Computed values

Compound; Space group; Case; Theory; Remark; Result
MnAs2F12; P-1, No. 2; two-dimensional (2D) nanosheet, 1 layer thick; r2SCAN+rVV10; -; ionization potential (IP) 8.56 eV
Na2LiBa3SbBi2; Amm2, No. 38; -; DFT (PBEsol); -; formation energy -0.83 eV per atom
Ag7Zn2Ga2(010) slab; Imm2, No. 44; 11.7 Å slab; HSE06 hybrid DFT; -; near-Fermi-level density of states (DOS, window half-width ≈ 0.2 eV) 0.241 states/eV per atom
In3AlN3P; P3m1, No. 156; O incorporated on the N sublattice (next to 1 Al), on 1 of 12 sublattice sites; DFT (PBEsol); -; near-Fermi-level density of states (DOS, window half-width ≈ 0.4 eV) 0.134 states/eV per atom
In2CrTeO8(010) slab; Cmmm, No. 65; 6.9 Å slab; HSE06 hybrid DFT; doubtful: this k-mesh is coarse for a metal; ionization potential (IP) 8.26 eV
Mn2As2O7(110) slab; C2/m, No. 12; 10.4 Å slab; DFT (PBEsol); not the ground state; electron affinity (EA) 4.64 eV
Zr5Rh2Pt; Fmmm, No. 69; neutral Rh vacancy defect, 32 atoms per supercell, pure elements as reference; PET-OMat-S (machine-learned potential); -; ΔEf 2.13 eV
ordered In0.2Al0.8P(100) slab; I-4, No. 82; 17.5 Å slab; HISS; -; calculated energy band gap 1.60 eV